Computed values

PET-OMat-S (machine-learned potential) run on CuCdGaS3 (Cm) finished: B0 = 63 GPa